First-principles data

Task: estimate the DFT (r2SCAN) result for tetragonal dimolybdenum boride.
Answer: theoretical density 9.24 g/cm3, decomposition energy (negative if stable) 24 meV atom⁻¹, crystal binding energy relative to isolated atoms 6.14 eV/atom and DOS at EF 0.66 per eV per atom
In the lab, it shows a density of 9.31 g/cm³ (CuAl2 type, X-ray density).